First-principles data

Nb₂Ni [Fmmm], Fmm2 order by RPA@r2SCAN -> ΔE relative to the Fmmm configuration 11.11 meV atom⁻¹
In₃PbRu₂ [Pmmm] by MACE-MPA-0 (machine-learned potential) -> ΔE relative to the Fmmm configuration -4.829 meV atom⁻¹
ordered Sr₀.₅Ca₁.₅IrAgN [Pmna] by LDA (remark: doubtful: it includes the strain energy of another functional's geometry) -> ΔE relative to the Fmmm configuration -4.581 meV atom⁻¹
Cu3AgO4 [Pmmm] by PBEsol -> ΔE relative to the Fmmm configuration 23.79 meV atom⁻¹